Computed values

Calculations on Nb5Rh6Cu in Immm with r2SCAN yield a 4d-projected local density of states at the Fermi level per eV per niobium atom of 0.80, a 4d-projected local density of states at the Fermi level per eV per rhodium atom of 0.44 and a 3d-projected local density of states at the Fermi level per eV per copper atom of 0.22.
Calculations on Ce2ZrTiN5 in Cmc21 with r2SCAN yield a 5d-projected local density of states at the Fermi level per eV per cerium atom of 0.10, a 4f-projected local density of states at the Fermi level per eV per cerium atom of 2.02, a 4d-projected local density of states at the Fermi level per eV per zirconium atom of 0.11, a 3d-projected local density of states at the Fermi level per eV per titanium atom of 0.029 and a 2p-projected local density of states at the Fermi level per eV per nitrogen atom of 0.018.
With r2SCAN, we obtain for Ba2Pd3CuGa4 in P-4m2 a 5d-projected local density of states at the Fermi level per eV per barium atom of 0.51, a 4d-projected local density of states at the Fermi level per eV per palladium atom of 0.21, a 3d-projected local density of states at the Fermi level per eV per copper atom of 0.10, a 4s-projected local density of states at the Fermi level per eV per gallium atom of 0.058 and a 4p-projected local density of states at the Fermi level per eV per gallium atom of 0.65.
With r2SCAN, we obtain for SrLa2Pt2 in P4/mbm a 4d-projected local density of states at the Fermi level per eV per strontium atom of 0.75, a 5d-projected local density of states at the Fermi level per eV per lanthanum atom of 0.98, a 4f-projected local density of states at the Fermi level per eV per lanthanum atom of 0.13 and a 5d-projected local density of states at the Fermi level per eV per platinum atom of 0.13.
With r2SCAN, we obtain for CaAu3Sb2 in Immm a 3d-projected local density of states at the Fermi level per eV per calcium atom of 0.19, a 5d-projected local density of states at the Fermi level per eV per gold atom of 0.074, a 5s-projected local density of states at the Fermi level per eV per antimony atom of 0.031 and a 5p-projected local density of states at the Fermi level per eV per antimony atom of 0.39.
Calculations on RaTl3 in P63/mmc with r2SCAN yield a 6d-projected local density of states at the Fermi level per eV per radium atom of 0.67, a 6s-projected local density of states at the Fermi level per eV per thallium atom of 0.035 and a 6p-projected local density of states at the Fermi level per eV per thallium atom of 0.45.
Calculations on Ba2Pt2Zn in Immm with r2SCAN yield a 5d-projected local density of states at the Fermi level per eV per barium atom of 0.72, a 5d-projected local density of states at the Fermi level per eV per platinum atom of 0.19 and a 3d-projected local density of states at the Fermi level per eV per zinc atom of 0.009.
Calculations on TiTaCo in Fmmm with r2SCAN yield a 3d-projected local density of states at the Fermi level per eV per titanium atom of 0.96, a 5d-projected local density of states at the Fermi level per eV per tantalum atom of 0.71 and a 3d-projected local density of states at the Fermi level per eV per cobalt atom of 0.62.